DFT results

DFT-r2SCAN run on ordered Cs0.5K0.5InPb (#99), point defect Cs_{K}^×, supercell size: 24 atoms (remark: doubtful) finished: density of electronic states g(E) within roughly 0.4 eV on either side of the Fermi level = 0.192 states/eV per atom
rVV10 run on VSn2PtSe8 (P2/m), Cl substituting for Se (next to 1 Pt and 2 Sn), 1 in 16 finished: density of electronic states g(E) within roughly 0.4 eV on either side of the Fermi level = 0.410 states/eV per atom, degree of spin polarisation around E_F = 45.94 %, total spin moment m_s of the cell = 3.341 μ_B, maximum site-projected spin moment = 1.558 μ_B